An yttrium–boron defect pair (YAl–BAl) in wurtzite aluminum nitride (charge 0, atom: Y with 5 N at 2.15 to 2.68 Å, part of the defect) was studied in r²SCAN ΔSCF (remark: such values missed their lab check, which had only other elements), where its core-level Y 3d binding-energy shift (relative to Y on Al's site at charge 0) equals 0.23 eV, its initial-state part of the Y 3d shift (relative to Y on Al's site at charge 0) equals 0.24 eV and its final-state (screening) part of the Y 3d shift (relative to Y on Al's site at charge 0) equals -0.01 eV.